Calculations on the solute W on the (0001) surface of ruthenium metal (Ru) (P6_3/mmc) (dense-packed B step with triangular microfacets, non-reconstructed (01-19) vicinal with an A-B-A-B step sequence and 10.5 Å mean step spacing, step-bound W_ad, one every 8.1 Å of step) with PBEsol yield a W site moment, m(W) of 0.0 Bohr magnetons.
Calculations on W interstitial migration in tantalum diboride (TaB2) (P6/mmm) with r²SCAN yield a W magnetic moment in the lowest-energy configuration of 0 Bohr magnetons, a ΔV_rel (ground state) of 29.2 Å³ and a minimum W-B distance in the ground state of 2.02 Å.